{"formula": "Na2Pd3O4", "sg": "Immm", "xc": "GAM", "calculated maximum gap around the Fermi energy [eV]": 0.410, "calculated HOMO-LUMO gap [eV]": 0.410}
{"formula": "SrCa2Cu9(100) slab", "sg": "C2/m", "case": "4.2-Å-thick slab", "xc": "DFT (PBEsol)", "surface energy [J/m2]": 1.06}
{"formula": "HfTiSe3Te", "sg": "Pm", "xc": "HSE06+D3(BJ)", "DOS within ~0.4 eV of EF [states/eV per atom]": 0.134}
{"formula": "In4P3As", "sg": "I212121", "case": "Ge_As, 1 in every 4 substituted", "xc": "MACE-MPA-0 (machine-learned potential)", "energy of substitution [eV]": 0.81}
{"formula": "K2LiGaP2", "sg": "Ibam", "xc": "DFT (PBEsol)", "E_f [eV per atom]": -0.56}
{"formula": "MnIr3Al2(10-10) slab", "sg": "P-3m1", "case": "3.7-Å-thick slab", "xc": "r2SCAN meta-GGA", "magnetic moment [μ_B/atom]": 0.69}
{"formula": "TaS2", "sg": "R-3m", "case": "Ag_Ta, 1 in every 8 substituted", "xc": "HSE06+D3(BJ)", "DOS within ~0.4 eV of EF [states/eV per atom]": 0.357}
{"formula": "zircon-type TbVO4", "xc": "r2SCAN meta-GGA", "magnetic moment [μ_B/atom]": 1.00}
{"formula": "SrNi4In2(101) slab", "sg": "I4/mcm", "case": "11.0-Å-thick slab", "xc": "r2SCAN meta-GGA", "avg. NN distance rNN [Å]": 2.523, "slab thickness d between the centres of the outermost atoms [Å]": 10.21, "shortest interatomic contact [Å]": 2.268}
{"formula": "V2Te3", "sg": "R-3c", "case": "neutral Te_V, 30 atoms per supercell", "xc": "r2SCAN meta-GGA", "DOS within ~0.4 eV of EF [states/eV per atom]": 0.690, "near-EF spin polarization [%]": 2.94, "net spin magnetic moment per cell [μ_B]": 2.303, "maximum local spin moment [μ_B]": 2.320}
{"formula": "Hg4STe3", "sg": "R3m", "case": "In_Hg (site 4 of 4), 1 in every 16 substituted", "xc": "DFT (PBEsol)", "energy of substitution [eV]": -0.37}
{"formula": "Ga2Al2P3As", "sg": "P3m1", "xc": "HISS+SOC", "calculated electronic band gap [eV]": 2.35}
{"formula": "Fe2Hf3Si4(010) slab", "sg": "C2/m", "case": "5.8-Å-thick slab", "xc": "r2SCAN meta-GGA", "WF [eV]": 4.39}
{"formula": "In4Au8Bi3Sb", "sg": "Fmm2", "xc": "BEEF-vdW", "DOS within ~0.4 eV of EF [states/eV per atom]": 0.426, "formation energy referenced to the Pmma phases of InAu2Bi and InAu2Sb [meV/atom]": -1.549}
{"formula": "Mg3MoO6", "sg": "R3", "case": "Au_Mg (site 2 of 3), with 16.7% gold", "xc": "PBEsol+U", "net spin magnetic moment per cell [μ_B]": 0.999, "maximum local spin moment [μ_B]": 0.374}
{"formula": "Ti2Pt2InSb", "sg": "I-42d", "case": "neutral Vac_Pt, 24 atoms per supercell", "xc": "HSE06 hybrid DFT", "calculated maximum gap around the Fermi energy [eV]": 0.597, "calculated HOMO-LUMO gap [eV]": 0.597}